Computed values

According to r2SCAN+rVV10, In2SbAs (space group P-4m2) (at 300 K) has a median free path (heat carriers) of 220 nm, a median speed (heat carriers) of 2.0 km/s and a median lifetime (heat carriers) of 100 ps.
According to DFT-r2SCAN, Ca3Ge5O14Zn (space group P321, trigonal) (temp. 300 K) has a median free path (heat carriers) of 2.8 nm, a median speed (heat carriers) of 2.0 km/s and a median lifetime (heat carriers) of 1.4 ps.
According to DFT-r2SCAN, Ca3O8Ta2 (space group Cmce, orthorhombic) (temp. 600 K) has a median free path (heat carriers) of 22 nm, a median speed (heat carriers) of 2.7 km/s and a median lifetime (heat carriers) of 7.9 ps.
At the r2SCAN+U level, F4MgV (space group Cmmm, orthorhombic) (temp. 300 K) shows a median free path (heat carriers) of 19 nm, a median speed (heat carriers) of 3.3 km/s and a median lifetime (heat carriers) of 5.6 ps.
At the DFT-r2SCAN level, O16Sn7Ti (space group Immm, orthorhombic) (temp. 600 K) shows a median free path (heat carriers) of 30 nm, a median speed (heat carriers) of 3.6 km/s and a median lifetime (heat carriers) of 8.1 ps.
According to DFT-r2SCAN, Cu2GaMnSe4 (space group I-4, tetragonal) (temp. 300 K) has a median free path (heat carriers) of 160 nm, a median speed (heat carriers) of 2.1 km/s and a median lifetime (heat carriers) of 75 ps.
At the r2SCAN+rVV10 level, Ag2CdSe2SiTe2 (space group Fmm2, orthorhombic) (temp. 300 K) shows a median free path (heat carriers) of 4.3 nm, a median speed (heat carriers) of 1.2 km/s and a median lifetime (heat carriers) of 3.5 ps.
At the r2SCAN+rVV10 level, CoCrSe2 (space group Pmm2) (at 300 K) shows a median free path (heat carriers) of 67 nm, a median speed (heat carriers) of 2.1 km/s and a median lifetime (heat carriers) of 29 ps.